Computed values

When tetragonal Ra5Sb2O2 (P4/mmm) is calculated with r2SCAN+rVV10, the mass per unit volume is 7.17 g/cm³, the formation energy with respect to competing phases is 42 meV/atom and the cohesive energy is 4.00 eV per atom.
When LaRhGe2 (Cmcm) is calculated with r2SCAN meta-GGA, the mass per unit volume is 7.76 g/cm³, the formation energy with respect to competing phases is -13 meV/atom, the cohesive energy is 5.21 eV per atom and the density of states at the Fermi energy is 0.44 per eV per atom.
When WMoO4 (P21/c) is calculated with r2SCAN+U, the mass per unit volume is 8.11 g/cm³, the formation energy with respect to competing phases is 38 meV/atom and the density of states at the Fermi energy is 0.08 per eV per atom.
We ran r2SCAN meta-GGA on NaMg4As3 (R-3m) and found that its mass per unit volume is 3.09 g/cm³, its formation energy with respect to competing phases is 24 meV/atom and its cohesive energy is 2.84 eV per atom.
We ran r2SCAN+U on monoclinic MnSe2O5 (C2/c) and found that its mass per unit volume is 4.27 g/cm³ and its formation energy with respect to competing phases is -18 meV/atom. Experimentally, MnSe2O5 (ZnSe2O5 type, Pbcn) has a density of 4.2 g/cm³ (single crystal).
We ran r2SCAN+U on cubic TiV2O7 (Pa-3) and found that its mass per unit volume is 2.76 g/cm³ and its formation energy with respect to competing phases is -17 meV/atom.
We ran r2SCAN meta-GGA on orthorhombic V2RuPt (Cmmm) and found that its mass per unit volume is 11.98 g/cm³, its formation energy with respect to competing phases is 41 meV/atom, its cohesive energy is 5.79 eV per atom and its density of states at the Fermi energy is 0.57 per eV per atom.
We ran r2SCAN+rVV10 on hexagonal AgAlO2 (P6_3/mmc) and found that its mass per unit volume is 6.35 g/cm³, its formation energy with respect to competing phases is -59 meV/atom and its cohesive energy is 5.38 eV per atom.
When monoclinic BaRuO4 (P2_1/c) is calculated with r2SCAN meta-GGA, the mass per unit volume is 4.85 g/cm³, the formation energy with respect to competing phases is 2 meV/atom and the cohesive energy is 5.09 eV per atom.
When antifluorite Mg2Ge is calculated with r2SCAN meta-GGA, the mass per unit volume is 3.12 g/cm³, the formation energy with respect to competing phases is -101 meV/atom and the cohesive energy is 2.79 eV per atom. As measured, it has a density of 3.08 g/cm³ (antifluorite).
When monoclinic Li4Fe7O12 (C2/m) is calculated with r2SCAN+U, the mass per unit volume is 4.53 g/cm³ and the formation energy with respect to competing phases is 62 meV/atom.
When orthorhombic TiB (Pnma) is calculated with r2SCAN meta-GGA, the mass per unit volume is 4.60 g/cm³, the formation energy with respect to competing phases is -19 meV/atom, the cohesive energy is 6.33 eV per atom and the density of states at the Fermi energy is 0.45 per eV per atom. Experiment gives it a density of 4.5 g/cm³ and a cohesive energy of 279 kcal/mol (298 K).
When tetragonal SrHfO3 is calculated with r2SCAN meta-GGA, the mass per unit volume is 7.63 g/cm³, the formation energy with respect to competing phases is 7 meV/atom and the cohesive energy is 6.98 eV per atom. In the lab, SrHfO3 (perovskite) shows a density of 7.74 g/cm³ (from unit-cell volume).
When AgAl3As2Te2 (P-4m2) is calculated with r2SCAN+rVV10, the mass per unit volume is 4.69 g/cm³, the formation energy with respect to competing phases is 32 meV/atom and the cohesive energy is 3.66 eV per atom.
When orthorhombic BaLu2S4 (Pnma) is calculated with r2SCAN meta-GGA, the mass per unit volume is 5.93 g/cm³, the formation energy with respect to competing phases is -76 meV/atom and the cohesive energy is 5.65 eV per atom. As measured, it has a density of 5.99 g/cm³ (CaFe2O4 type, X-ray density).
We ran r2SCAN meta-GGA on Mn2FeSi (F-43m) and found that its mass per unit volume is 7.13 g/cm³, its formation energy with respect to competing phases is 53 meV/atom, its cohesive energy is 4.17 eV per atom and its density of states at the Fermi energy is 0.39 per eV per atom.
We ran r2SCAN meta-GGA on tetragonal Li6ZnO4 (P4_2/nmc) and found that its mass per unit volume is 2.91 g/cm³, its formation energy with respect to competing phases is -10 meV/atom and its cohesive energy is 3.96 eV per atom.
We ran r2SCAN meta-GGA on rhombohedral Na3Nd5Se8 (R-3m) and found that its mass per unit volume is 5.52 g/cm³, its formation energy with respect to competing phases is 5 meV/atom and its density of states at the Fermi energy is 0.26 per eV per atom.
We ran r2SCAN meta-GGA on orthorhombic CrMnB2 (Amm2) and found that its mass per unit volume is 6.37 g/cm³, its formation energy with respect to competing phases is 11 meV/atom, its cohesive energy is 5.21 eV per atom and its density of states at the Fermi energy is 0.30 per eV per atom.
When hexagonal Fe3GaSi2 (P6/mmm) is calculated with r2SCAN+rVV10, the mass per unit volume is 6.06 g/cm³, the formation energy with respect to competing phases is 31 meV/atom, the cohesive energy is 4.79 eV per atom and the density of states at the Fermi energy is 0.26 per eV per atom.
We ran r2SCAN meta-GGA on CrB-type HfAl (Cmcm) and found that its mass per unit volume is 9.11 g/cm³, its formation energy with respect to competing phases is 20 meV/atom, its cohesive energy is 5.47 eV per atom and its density of states at the Fermi energy is 0.51 per eV per atom. Measurements on HfAl (Cmcm) find a density of 9.042 g/cm³ (X-ray).
When BaTl3 (P63/mmc) is calculated with r2SCAN+rVV10, the mass per unit volume is 9.59 g/cm³, the formation energy with respect to competing phases is 5 meV/atom, the cohesive energy is 2.70 eV per atom and the density of states at the Fermi energy is 0.48 per eV per atom.
When orthorhombic BaSrMgAs2 (Cmc2_1) is calculated with r2SCAN+rVV10, the mass per unit volume is 4.40 g/cm³, the formation energy with respect to competing phases is -23 meV/atom and the cohesive energy is 3.72 eV per atom.
We ran r2SCAN+rVV10 on orthorhombic HgCd2Te2Se (Cmc2_1) and found that its mass per unit volume is 6.45 g/cm³, its formation energy with respect to competing phases is 35 meV/atom and its cohesive energy is 2.27 eV per atom.